Computed values

Task: estimate the r2SCAN meta-GGA result for the (0001) face of Ti2Ni2Zn3 in R-3m, no. 166 (12.4 Å film).
Answer: mean distance to the nearest neighbour 2.444 Å, distance between the film's outermost nuclei 11.17 Å and shortest distance between two atoms 2.379 Å

Q: What does r2SCAN meta-GGA give for a Te dopant on a P site (TeP) (site 5 of 8) in ordered In0.625Ga0.375P in Cm, no. 8 (1 in 24)?
A: The lattice constant a is 7.089 Å, the lattice constant b is 4.083 Å, the lattice constant c is 26.84 Å, the mean distance from the doped site to its 4 nearest neighbours is 2.848 Å and the change in volume per atom is 2.201 %.

Q: What does SCAN+rVV10 give for a (001) film of PaCl4 (about 8 Å thick)?
A: The electron affinity is 4.9 eV.

Q: What does DFT-LDA give for the (11-20) face of Rh3Co4 in R-3m, no. 166 (3.9 Å film)?
A: The work function is 4.4 eV.

Task: estimate the HSE06 hybrid DFT result for the (110) face of HfPt2Au in P4/mmm, no. 123 (4.9 Å film).
Answer: calculated band gap 0.0 eV

Q: What does PET-OMat-S (machine-learned potential) give for a neutral La vacancy in La2Mn3ZnGe4 in P-4m2 (30-atom cell, from the pure elements)?
A: The formation energy is 3.8 eV.

Q: What does PBEsol+SOC give for the (001) face of americium phosphide in Fm-3m, no. 225 (11.2 Å film)?
A: The magnetic moment is 2.8 μB/atom.

Q: What does BEEF-vdW give for Y6PdCu5 in Cmmm?
A: The density of states within about 0.4 eV of the Fermi level is 0.726 states/eV per atom.